Simulation summary

At the r2SCAN level, the HfPt/a-SiO2 interface (remark: a learned potential made the glass) shows an effective workfunction Φ_eff of 4.00 eV, a metal work function after separation from the dielectric of 3.72 eV and an unrelaxed W_sep of 2.04 J m⁻². According to r2SCAN+rVV10 with HSE06 band edges, a Fm-3m NaF(100)/Immm CsS(101) heterostructure, coincidence cell 2 has a VBO (NaF relative to CsS) of -4.25 eV and a CBO (NaF relative to CsS) of 1.88 eV. According to r2SCAN+rVV10 with HSE06 band edges, P42/mnm TiO2(101) on P-31m CaSb2O6(10-11) has a VBO (TiO2 relative to CaSb2O6) of 1.31 eV and a CBO (TiO2 relative to CaSb2O6) of -0.123 eV. According to r2SCAN+rVV10 with HSE06 band edges, Fm-3m CaO(100) on P4/nmm Ba2OTe(001) has a VBO (CaO relative to Ba2OTe) of -0.876 eV and a CBO (CaO relative to Ba2OTe) of 2.02 eV. According to r2SCAN+rVV10, Imma Zn2SnO4(100) [spinel (110)] with a P42/mnm MgF2(110) overlayer, coincidence cell 2 has a work of interfacial separation of 0.951 J m⁻², a minimum distance across the interface d_min of 2.01 Å and an interfacial dipole of 0.254 eV. According to r2SCAN with hybrid band edges, the interface between a-BeZrO3 and 4H-SiC (remark: a learned potential made the glass; this method failed a lab check: barrier for electrons) has a conduction-edge offset (BeZrO3 minus 4H-SiC) of 0.742 eV. According to r2SCAN+rVV10 with HSE06 band edges, P63mc ZnO(11-20) covered by I41md NbAs(001) (remark: this method failed a lab check: a barrier's change between two metals on one substrate) has a Schottky barrier Φn of -0.0314 eV and a Schottky barrier Φp of 2.55 eV. At the r2SCAN+rVV10 level, Cr(110) in contact with Ta-terminated TaN(10−11) (tungsten carbide structure) shows a work of separation (WoS) of 4.41 J m⁻², an effective work of adhesion min(W_sep, 2γ_metal) of 4.41 J m⁻², a Young–Dupré contact angle of 66.1 degrees and a vertical distance across the interface of 2.38 Å. At the r2SCAN level, copper(I) tetracyanoborate in P-43m shows a net magnetization of 0.0 μ_B/atom. At the HSE06 + spin-orbit coupling level, the InxGa1−xSb (x = 0.1875)–In0.0625Al0.5Ga0.4375As0.3125Sb0.6875 heterointerface, coherently strained to (001)-oriented GaSb shows a CBO (In0.0625Al0.5Ga0.4375As0.3125Sb0.6875 relative to In0.1875Ga0.8125Sb) of 0.179 eV, a VBO (In0.1875Ga0.8125Sb relative to In0.0625Al0.5Ga0.4375As0.3125Sb0.6875) of 0.368 eV, a calculated band gap Eg of In0.1875Ga0.8125Sb of 0.425 eV and a calculated band gap Eg of In0.0625Al0.5Ga0.4375As0.3125Sb0.6875 of 0.972 eV. At the r2SCAN level, Na4AlSi7ON11 in P31 shows a lattice mismatch strain on GaN(0001) (best symmetry-preserving match) of 0.5 %, a minimal coincident interface area (MCIA) with GaN(0001) at 2% tolerance of 26 Å², a misfit strain for the best simple symmetry-preserving match to GaN(0001) of 0.5 % and an epitaxial strain on GaN(0001) (best simple match) of 0.5 %. According to r2SCAN, the interface between a-LaPO4 and 4H-SiC (remark: a learned potential made the glass) has a mass density of the insulator of 4.29 g cm⁻³ and a high-frequency dielectric constant of the insulator of 3.01. According to r2SCAN, the Pt/a-ZrO2 interface (remark: a learned potential made the glass; this method failed a lab check: effective work function on HfO₂) has an effective workfunction Φ_eff of 5.09 eV. At the r2SCAN+rVV10 level, F-43m ZnS(110) with a Fm-3m Pt(110) overlayer (remark: this method failed a lab check: work of separation) shows a work of interfacial separation of 1.92 J m⁻². According to r2SCAN+rVV10, Fm-3m CaF2(110) with an Im-3m K(110) overlayer, coincidence cell 3 has a minimum distance across the interface d_min of 2.63 Å and an interfacial dipole of 1.48 eV. At the r2SCAN+rVV10 with HSE06 band edges level, a Fd-3m Ge(110)/Pnma YScO3(001) heterostructure shows a VBO (Ge relative to YScO3) of 3.38 eV and a CBO (Ge relative to YScO3) of -2.25 eV. According to r2SCAN+rVV10 with HSE06 band edges, a Fm-3m CaF2(110)/Pnma YScO3(100) heterostructure has a VBO (CaF2 relative to YScO3) of -3.09 eV and a CBO (CaF2 relative to YScO3) of 0.0953 eV. According to a dielectric-dependent hybrid + spin-orbit coupling, the β-(InxGa1−x)2O3 (x = 0.125)–β-Al1.25In0.5Ga0.25O3 heterointerface, coherently strained to (010)-oriented β-Al0.25In0.25Ga1.5O3 (remark: this method failed a lab check: barrier for holes) has a VBO (β-In0.25Ga1.75O3 relative to β-Al1.25In0.5Ga0.25O3) of 0.102 eV. According to r2SCAN+rVV10, Cmce P(010) with a P-3m1 MgBr2(0001) overlayer has a work of interfacial separation of 0.230 J m⁻², a minimum distance across the interface d_min of 3.61 Å and an interfacial dipole of -0.111 eV. At the r2SCAN+rVV10 with HSE06 band edges level, a Fm-3m LiF(100)/I4/m Ba2CaWO6(110) heterostructure shows a VBO (LiF relative to Ba2CaWO6) of -3.40 eV and a CBO (LiF relative to Ba2CaWO6) of 4.21 eV. At the r2SCAN+rVV10 with HSE06 band edges level, a P42/mnm TiO2(100)/Pa-3 MgSe2(100) heterostructure shows a VBO (TiO2 relative to MgSe2) of -2.34 eV and a CBO (TiO2 relative to MgSe2) of -1.63 eV. According to r2SCAN+rVV10, P-3m1 Sm2O2S(0001) with a F-43m ZnS(111)B overlayer, coincidence cell 3 has a work of interfacial separation of 1.08 J m⁻², a minimum distance across the interface d_min of 1.86 Å and an interfacial dipole of -0.0400 eV. According to r2SCAN+rVV10, R-3m Ca2AsI(10-14) with a Fm-3m NaCl(100) overlayer has a work of interfacial separation of 0.302 J m⁻², a minimum distance across the interface d_min of 2.95 Å and an interfacial dipole of -0.712 eV. According to r2SCAN+rVV10 with HSE06 band edges, F-43m ZnS(111)A covered by Fm-3m NiSi2(111), coincidence cell 2 (remark: this method failed a lab check: a barrier's change between two metals on one substrate) has a Schottky barrier Φn of 1.72 eV and a Schottky barrier Φp of 1.69 eV.